We ran rev-vdW-DF2 on cyclo[CH(SiCl3)CHCHCHCH]/tetragonal MoSi2(110), Mo/Si termination (remark: some starts fell apart, so it may be short-lived) and found that its shortest C–Si bond length between adsorbate and surface is 1.95 Å, its shortest C–Mo bond length between adsorbate and surface is 2.35 Å, its longest intra-adsorbate Cl-Si bond length is 2.06 Å, its d(Si–C) in the adsorbate is 1.87 Å and its longest C-C bond length in the adsorbate is 1.55 Å.

We ran rev-vdW-DF2 on CH3C(CH2)N adsorbed on N-precovered (5.4 nm⁻²) Si-terminated CoSi2(111) (1.12 nm² cell) (remark: the surface itself rearranges; the layer has a lower arrangement that the search missed; may include a further rebuilding of the surface; the layer is metastable) and found that its shortest C–Si bond length between adsorbate and surface is 1.89 Å, its shortest N–Si bond length between adsorbate and surface is 1.76 Å, its shortest N–Co bond length between adsorbate and surface is 1.98 Å, its longest intra-adsorbate C-H bond length is 1.11 Å, its longest C-C bond length in the adsorbate is 1.50 Å and its d(C–N) in the adsorbate is 1.29 Å.

When CH3 adsorbate on the Si-terminated (011) surface of IrSi (axis setting b < a < c) precovered with 12.7 Si atoms per nm² (1.57 nm² cell) is calculated with rev-vdW-DF2, the shortest C–Si bond length between adsorbate and surface is 1.89 Å and the d(C–H) in the adsorbate is 1.10 Å.

We ran rev-vdW-DF2 on cyclo[CCHCHCHCH] adsorbed on Si-terminated NiSi2(111) precovered with 5.2 CH3 per nm² (1.15 nm² cell) and found that its shortest C–Si bond length between adsorbate and surface is 1.92 Å, its shortest C–Ni bond length between adsorbate and surface is 2.07 Å, its longest C-C bond length in the adsorbate is 1.50 Å and its d(C–H) in the adsorbate is 1.09 Å.